Within PBEsol, NiIr2Si2 (space group P-3m1, No. 164) (remark: without LO-TO splitting) is found to have a highest Γ-point phonon frequency of 383 cm^-1. KLiCdS2 (space group C2/m, No. 12) was studied in PBEsol (remark: without LO-TO splitting), where its highest Γ-point phonon frequency equals 395 cm^-1. Within PET-MAD-S 1.6 (machine-learned potential), HfPt3Zn2 (space group P4/mmm, No. 123) (remark: doubtful: it relaxed to a cell whose proportions differ from the given one's by over 8%; without LO-TO splitting) is found to have a highest Γ-point phonon frequency of 193 cm^-1. Within HSE06, TiCoGe (space group P63/mmc) (remark: without LO-TO splitting) is found to have a highest Γ-point phonon frequency of 380 cm^-1.